Computed values

c-diindium trioxide, sodium-for-indium substitution, defect charge -1, S = 1/2, In position (6 × O, d_avg = 2.18 Å), ~C1 point symmetry by HSE06 (remark: this charge is never the stable one) -> net spin on all the In atoms -0.03 electrons, net spin on all the Na atoms 0.00 electrons, net spin on all the O atoms 1.02 electrons
short-circuited Ru(0001)/Hf0.5Zr0.5O2(111)/Ru(0001) capacitor with a polar Pca2_1 film, 6 cation planes thick, ordered alloy, hcp Ru strained to fit the film, abrupt single-domain model, polarization counted from cubic fluorite, with La in place of all the outermost cations and 1/2 O removed for each outermost cation at its top interface, at the bottom electrode by PBEsol with a finer k-mesh on r2SCAN+rVV10 geometries (remark: the same calculation in r2SCAN+rVV10 missed its lab check; includes any change in the interface's bonding) -> change in the electron barrier on polarization switching (pointing away from the electrode minus toward it) -0.18 eV
0.25 ML O(hcp)/Ru(0001)-(2×2), surface O atom (bonded to 3 Ru, and to Ta of the adsorbate; 0.1 Å above the adsorbate-free surface's top heavy atom) beside intact adsorbed TaCl5, adsorbate coverage of 0.99 per nm² by r2SCAN+rVV10 -> shortest bond length O-Ru 2.05 Å, longest bond length O-Ru 2.09 Å, bond length O-Ta (to the adsorbate) 2.01 Å
bare Si(100), with buckled dimers (p(2×2)), reaction ZrCl4 → ZrCl3* + Cl* (dissociative adsorption), calculated in a cell of 1.18 square nanometers by r2SCAN+rVV10 (remark: not checked against measurements) -> adsorption energy before reaction (negative if bound) -1.76 eV, reaction energy (from the separated reactants to the product) -1.71 eV, reaction energy (from the separated reactants to the product, at the best site found) -2.39 eV
gaseous CHCl3, name: trichloromethane by B2GP-PLYP-D3(BJ)//ωB97X-D3(BJ) -> vertical ionization energy 11.28 eV, adiabatic ionization energy 11.05 eV
amorphous InGaZnO4 of low density (5.53 g/cm³), O atom (bonded to 2 In and 1 Ga at 1.80 to 2.27 Å), defect-free, quenched sample 4 by LAK on r2SCAN geometries (remark: such values missed their lab check; a learned potential made the glass) -> quadrupole coupling C_Q of ¹⁷O 4.71 MHz
first TS on the Si-N cleavage pathway for OH⁻ attack on the silicon nitride model cluster Si(NH2)3-NHSi(OH)3 (solvent: water), 3 further explicit waters, etchant at 1 mol/L, associative path; at this point: Si-O forms and H transfer by B3LYP-D4/C-PCM -> Si-N distance (bond to the leaving group) 1.750 Å, magnitude of the imaginary frequency 491 cm-1, Si-O distance (forming bond) 2.098 Å, angle between the forming bond and the bond to the leaving group 87 degrees
hydrolytic cleavage of the silicon–oxygen bond of the SiO2 model compound SiF3-OSi(OH)2F facilitated by aqueous H3PO4, extra explicit waters: 3, etchant: 1 M, mechanism: associative by r2SCAN-D4/SMD//B3LYP-D4 (remark: this method missed its lab check; no saddle was found, so a constrained structure stands in for it) -> Gibbs energy of the first transition state relative to the separated reactants (Si-O forms, 25 °C) 27.7 kJ/mol
amorphous In-Zn oxide (In:Zn = 2:1), In atom (bonded to 7 O; to 6 O without the defect; 2.74 Å from the defect) at interstitial H (charge -1; as a hydroxyl; nearest metals In at 2.5 Å, Zn at 2.6 Å, In at 2.7 Å, In at 2.9 Å and In at 2.9 Å) by r2SCAN (remark: such values missed their lab check, which had only other elements; a learned potential made the glass; it may ionize in a larger cell; metals trap two of the electrons, and in HSE06 such forms are almost never as stable as charge +1; includes a lasting rearrangement of the glass; the sign means little, as η is near 1) -> quadrupole coupling C_Q of ¹¹⁵In -116 MHz, field-gradient asymmetry η 0.93
gas-phase ion-pair formation e⁻ + Cu(acac)(NCMe) → Cu(acac)⁻ + MeCN⁺ + e⁻, NCMe: acetonitrile, acac: acetylacetonato by ωB97M-V//ωB97X-D3(BJ) (remark: not checked against measurements) -> thermochemical threshold energy at 0 K 12.66 eV
gas-phase dissociative ionization e⁻ + RhCp(CO)(OH2) → Rh(CO)(OH2)⁺ + Cp + 2 e⁻ by PBE0-D3(BJ)//ωB97X-D3(BJ) (remark: not checked against measurements; a ground state's spin is unsure) -> thermochemical threshold energy at 0 K 9.81 eV
Zr5Sn3C (P63/mcm), r2SCAN structure by HSE06 + Boltzmann transport with a constant relaxation time (remark: the same calculation in r2SCAN missed its lab check on Hall coefficients for a constant mean free path; so anisotropic that a polycrystal's value can lie far from the mean) -> ordinary weak-field Hall coefficient at 295 K (negative if electron-like) (field along a) -6.12 ×10⁻¹⁰ m³/C, ordinary weak-field Hall coefficient at 295 K (negative if electron-like) (field along c) -10.0 ×10⁻¹⁰ m³/C, ordinary weak-field Hall coefficient at 295 K (negative if electron-like) (averaged over directions) -7.42 ×10⁻¹⁰ m³/C